DFT results

Formula	Space group	Case	Method	Result
rhombohedral RbKBaSnI6	R3	-	DFT-r2SCAN	static dielectric constant 10.0
hexagonal lanthanum palladium silicide (LaPdSi)	P63/mmc	-	PET-MAD-S 1.6 (machine-learned potential)	lowest optical phonon at the zone centre (negative if imaginary) 68.76 cm⁻¹
tetragonal BaSc2AgZn intermetallic	I4mm	-	DFT-r2SCAN	lowest optical phonon at the zone centre (negative if imaginary) 79.37 cm⁻¹
Ru5Ga	Cmmm	-	MACE-MPA-0 (machine-learned potential)	formation energy 0.03 eV per atom
tetragonal tungsten vanadium silicide (WVSi2)	P4mm	-	DFT-PBEsol	elastic Debye temperature 538.8 K
TiRh7	Fm-3m	+1% biaxial strain in the (001) plane	r2SCAN+SOC	volume 14.0 Å³ per atom
AgCuSb	P4/nmm	-	HSE12	volume 18.9 Å³ per atom
TlSbS3	Cmc21	-	PET-OMat-S+D3(BJ) (machine-learned potential)	volume 23.9 Å³ per atom
CaLa2SnO6	R3	-	DFT-PBEsol	static dielectric constant 20.9
rhombohedral magnesium zinc selenide (Mg3ZnSe4)	R-3m	-	DFT-r2SCAN	volume 20.0 Å³ per atom
trigonal SrCdSbH	P3m1	-	TASK	calculated smallest direct gap 2.044 eV
LiIn2SbTe2	I-4m2	+0.75% biaxial strain in the (110) plane	TM	volume 33.1 Å³ per atom
orthorhombic Si7C	Pmm2	-1.2% [010] uniaxial strain	DFT-r2SCAN	longest distance from Si to its first shell of neighbours 2.387 Å; mean transverse strain 0.242 %
tetragonal Ni3Ga intermetallic	I4/mmm	-	SG4	volume 11.0 Å³ per atom
rhombohedral titanium gallium phosphide (Ti2GaP)	R-3m	-	DFT-r2SCAN	volume 16.4 Å³ per atom
GeSiC2	R3m	at 5 GPa	DFT-PBEsol	volume 11.2 Å³ per atom